Calculated properties

gas-phase dissociation ZnEt(NHMe)⁻ → ZnEt⁻ + NHMe; ωB97M-V//ωB97X-D3(BJ) (remark: not checked against measurements; the ion is at best metastable); dissociation energy at 0 K: 2.00 eV
monoclinic Al$_7$BN$_8$ (Cm), substitutional vanadium on the Al site, an ordered alloy, on the 4b site with 4 N neighbours at a mean 1.90 Å; DD-RSH-CAM (remark: this method missed its lab check); highest stable charge: 2 e
the reaction SiHN(CH3)2* → N(CH3)2* + SiH* on Si-terminated tetragonal WSi2(112); rev-vdW-DF2 (remark: this method missed its lab check; the surface itself rearranges); activation barrier from the adsorbed reactant: 0.07 eV
SiCl$_3$OC(CH$_3$)(CHC(CH$_3$)(O)) adsorbed at the Si-terminated (111) face of CoSi$_2$; optB88-vdW//rev-vdW-DF2 (remark: the same calculation in rev-vdW-DF2 missed its lab check; a lower, chelated state may have been missed); adsorption energy (negative if bound): -1.31 eV; formation energy (against CH4(g), H2O(g), SiH4(g), HCl(g) and H2(g)): 0.97 eV
amorphous Ga-Zn oxide (Ga:Zn = 2:1), O atom (bonded to 3 Ga at 1.83 to 2.04 Å), defect-free, quenched sample 1; HSE06 on r²SCAN geometries (remark: such values missed their lab check; a learned potential made the glass); quadrupole coupling C_Q of ¹⁷O: 5.77 MHz
gas-phase dissociative ionization e⁻ + ZrF4(py) → ZrF4 + pyridine⁺ + 2 e⁻, py: pyridine; r²SCAN-D4//ωB97X-D3(BJ) (remark: not checked against measurements); thermochemical threshold energy at 0 K: 9.86 eV
amorphous InGaZnO4 of low density (4.75 g/cm³), Zn atom (bonded to 4 O; 3.54 Å from the defect) at an O vacancy holding two H (charge 0; as two H on metals; the missing O was bonded to 2 In, 1 Ga and 1 Zn; nearest metals Zn at 2.0 Å, Ga at 2.4 Å, In at 2.5 Å, In at 2.5 Å and Ga at 3.3 Å); DFT-r2SCAN (remark: such values missed their lab check; a learned potential made the glass); quadrupole coupling C_Q of ⁶⁷Zn: 35.1 MHz; field-gradient asymmetry η: 0.29
bare Ru(0001) slab, reaction Ru(EtCp)2 → C14H17Ru* + H* (by C-H scission; Ru(EtCp)2 = bis(ethylcyclopentadienyl)ruthenium) at a full inhibitor layer of diethyl disulfide (bound by Et2S2 → 2 C2H5S*; 2.5 per nm²), 1.57 nm² cell, gas at 10 Pa; transition-state theory on r²SCAN+rVV10 (remark: not checked against measurements; an unconfirmed saddle; the inhibitors move aside, over an unknown barrier; with estimated vibrations); Arrhenius activation energy of the reaction from the adsorbed state (250 °C): 0.63 eV; log10 of the prefactor of the reaction from the adsorbed state in s⁻¹ (250 °C): 12.8; log10 of the rate constant of the reaction from the adsorbed state in s⁻¹ (250 °C): 6.7; log10 of the reverse rate constant in s⁻¹ (250 °C): 9.6; log10 of the reaction probability per collision (250 °C): -6.8
Al self-diffusion in bulk fcc Al; DFT-PBEsol (remark: the same calculation in r2SCAN missed its lab check); formation energy of the Al vacancy: 0.76 eV; formation energy of the Al self-interstitial: 3.03 eV
the first intermediate in the aqueous cleavage of the Si-C bond of Si(OH)3-CH2SiH3 (a cluster model of SiC or SiCO) by H3PO4, 3 further explicit waters, etchant at 1 mol/L, dissociative path; at this point: with the bond whole; ωB97M-V/SMD//B3LYP-D4; Si-C Wiberg bond order (bond to the leaving group): 0.39; intrinsic atomic orbital charge on the central Si: 1.95 e; intrinsic atomic orbital charge on the leaving C: -1.04 e
calcium-doped ZrO$_2$, monoclinic P21/c polymorph, 3.12% cation-site substitution, 1.56% of O sites vacant as compensation, stress-free, one quasi-random Zr31CaO63 cell; r²SCAN+rVV10 (remark: not checked against measurements); Hill bulk modulus: 174 GPa; Hill shear modulus: 88 GPa
hydroxylated (0001) surface of α-Al$_2$O$_3$ at a bridging OH coverage of 15.3 nm⁻², band of the symmetric Si-C stretch of CH3 bonded to Si (mixed with the skeletal bend at Si bonded to two C, N and O; one mode per cell) at the reacting site after the step O-H* + SiMe2(NMe2)2 → O-SiMe2(NMe2)* + HNMe2, 1.4 nm² cell; r²SCAN+rVV10 (remark: not checked against measurements; the product may have lower forms); infrared intensity (per cell, field normal to the surface): 0.1 km/mol
Si(nPr)(OMe)3 adsorbed on TiN(111), with a full layer of NH in the places of the next N, coverage 0.68 per nm², intact; r²SCAN+rVV10 (remark: an idealized termination); net Bader charge on the adsorbate: -0.02 e; work function change on adsorption: -0.27 eV
hexagonal TaN (P-6m2), C interstitial, most stable site, C taken from CH4 with release of H2; RPBE on rescaled r²SCAN geometries (remark: not checked against measurements); solution energy (without zero-point energy): 6.86 eV; solution energy (with zero-point energy from r2SCAN): 6.33 eV
(10-14) NiCl$_2$, reaction Ni* + dmpe(g) → Ni(dmpe)* (dmpe = 1,2-bis(dimethylphosphino)ethane) at a top Ni atom (originally bonded to 5 Cl), 1.44 nm² cell; rev-vdW-DF2//r²SCAN+rVV10 (remark: not checked against measurements); reaction energy of the ligand's uptake: -2.68 eV
4H-SiC (P63mc), O on C's site next to O on C's site, 4H polytype, charge -1, spin 1/2, on the hexagonal site of C and the hexagonal site of C, about C1 symmetry; r²SCAN on HSE06 geometries; net spin on all the C atoms: 0.28 electrons; net spin on all the O atoms: 0.03 electrons; net spin on all the Si atoms: 0.69 electrons
CO adsorbed on Rh(111) already carrying 4.0 I adatoms per square nanometre, 1.01 nm² cell; rev-vdW-DF2; net Bader charge on the adsorbate: -0.38 e; work function change on adsorption: 0.27 eV; highest harmonic wavenumber of the adsorbate: 1698 cm-1
substitutional Ru on the Ti site in amorphous Ti$_{42}$C$_{17}$N$_{41}$, mean over sites; DFT-r2SCAN (remark: a learned potential made the glass); Bader charge of Ru: 0.84 e; Bader volume of Ru: 13.3 Å³; magnetic moment of Ru: 0.0 μB; distance from Ru to its nearest atom: 1.96 Å
Zn on Ta's site in amorphous Ta4N5, mean over sites; DFT-r2SCAN (remark: not checked against measurements; a learned potential made the glass; only 1 site gave a value; sites were chosen for an easy hop of the host's atom); barrier to hop into a neighbouring Ta vacancy: 0.41 eV; activation energy of the vacancy hop relative to Ta's own (barrier difference less binding): -0.48 eV
methylated a-SiO$_2$ representing SiOCH, with surface densities of 2.8 nm⁻² for Si-CH$_3$ and 1.4 nm⁻² for OH, tricarbonyl(trimethylenemethane)ruthenium adsorbed on a full inhibitor layer of butylphosphonic acid (bound by BuPO3H2 + OH* → PC4H10O3* + H2O; 0.7 per nm²), 1.45 nm² cell; transition-state theory on HSE06-D3(BJ)//r²SCAN+rVV10 (remark: not checked against measurements; one patch of a glass that a learned potential made; the slab may have a lower form; with estimated vibrations); Arrhenius activation energy of molecular desorption (250 °C): 0.55 eV; log10 of the rate constant of molecular desorption in s⁻¹ (150 °C): 11.0; log10 of the rate constant of molecular desorption in s⁻¹ (250 °C): 12.2; log10 of the rate constant of molecular desorption in s⁻¹ (350 °C): 13.1
TiO$_2$ crystallized in the anatase phase, (101) film at +3% biaxial strain, space group C2/m; r²SCAN+rVV10 (remark: not checked against measurements); share of O in the valence band edge: 0.97; share of Ti in the conduction band edge: 0.98
decomposition of surface-bound Ni(CH$_3$NC(CH$_3$)NCH$_2$) to adsorbed Ni and adsorbed CH$_3$NC(CH$_3$)NCH$_2$ on nickel (111); rev-vdW-DF2 (remark: this method missed its lab check); activation barrier from the adsorbed reactant: 0.39 eV
gaseous OsI⁻, quintet, anion of: osmium monoiodide; r²SCAN-D4//ωB97X-D3(BJ) (remark: the triplet is spin-contaminated, so the true gap may differ much); electronic energy of the triplet relative to the quintet: 0.64 eV
gaseous RuH(NH2)(CO)3; ωB97X-D3(BJ); dipole moment: 1.17 D
Si–N bond rupture upon H3PO4 attack on the silicon nitride model compound Si(OH)3-NHSi(OH)3 in aqueous media, associative pathway, 3 additional explicit waters, etchant concentration 1 mol/L; PBE0-D3(BJ)/SMD//B3LYP-D4 (remark: this method missed its lab check); Gibbs energy of the reactant complex relative to the separated reactants (25 °C): 9.8 kJ/mol; Gibbs energy of the first transition state relative to the separated reactants (Si-O forms, 25 °C): 34.1 kJ/mol; Gibbs energy of the intermediate relative to the separated reactants (adduct, 25 °C): 9.5 kJ/mol; Gibbs energy of the second transition state relative to the separated reactants (Si-N breaks, 25 °C): 24.7 kJ/mol; Gibbs energy of the product complex relative to the separated reactants (25 °C): -59.2 kJ/mol
Al(CH$_3$)$_2$ on Cu(111); RPBE//rev-vdW-DF2 (remark: the same calculation in rev-vdW-DF2 missed its lab check); formation energy (against Al(s), CH4(g) and H2(g)): 1.10 eV
tetragonal TiSrO$_3$ (I4/mcm), substitutional Cu on the Ti site, charge -2, spin 1/2, about C1 symmetry, nucleus: O with 1 Ti at 1.82 Å, 1 Cu at 2.06 Å and 4 Sr at 2.56 to 2.91 Å, 2.06 Å from the atom with the most spin; r²SCAN on HSE06 geometries (remark: some of the distortion may be the host's own); quadrupole coupling eQVzz/h of ¹⁷O: -1.34 MHz; net spin on the atom (in its Voronoi cell): 0.032 electrons
substitutional Al on the Cu site in amorphous Cu$_{50}$Ta$_{50}$, mean over sites; RPBE on r²SCAN geometries (remark: not checked against measurements; a learned potential made the glass; only 2 sites gave a value); substitution energy (against bulk Al and bulk Cu): -0.59 eV
reaction TiCpCl2* → TiCl2* + (Cp)* on Si-terminated C49-TiSi2(021) (axes a < c < b); RPBE//rev-vdW-DF2 (remark: this method puts whole depositions too far uphill; the surface itself rearranges); reaction energy (each species adsorbed separately): 1.03 eV
Cu2Al3 (P-3m1), 0.2 at.% excess Cu; r²SCAN + transition-state theory with r²SCAN vibrations (remark: this method missed its lab check on diffusion in compounds; a lower path may exist); Arrhenius activation energy at 300 °C of the net-transport (not tracer) diffusivity of Cu (in the basal plane): 1.54 eV; log10 of the net-transport (not tracer) diffusivity of Cu in cm²/s at 100 °C (in the basal plane): -21.8; log10 of the net-transport (not tracer) diffusivity of Cu in cm²/s at 300 °C (in the basal plane): -14.6; log10 of the net-transport (not tracer) diffusivity of Cu in cm²/s at 400 °C (in the basal plane): -12.6; prefactor of the net-transport (not tracer) diffusivity of Cu (in the basal plane): 0.09 cm²/s; activation volume of the net-transport (not tracer) diffusivity of Cu (in the basal plane): 0.97 atomic volumes
aqueous cleavage of the Si-H bond of SiH(SiH3)2-H (a cluster model of silicon) by F⁻ with NH4⁺, 3 further explicit waters, etchant at 1 mol/L, its parts already together, associative path; ωB97M-V/SMD//B3LYP-D4 (remark: this method missed its lab check); Gibbs energy barrier at 25 °C (largest rise from the reactants or any minimum reached first): 100.5 kJ/mol; log10 of the Eyring rate per bond in s⁻¹ (25 °C, 1 mol/L of preassociated etchant): -4.8
gas-phase DEA reaction TeO$_2$Cl + e⁻ → TeOCl + O⁻; B2GP-PLYP-D3(BJ)//ωB97X-D3(BJ) (remark: not checked against measurements); thermochemical threshold energy at 0 K: 0.85 eV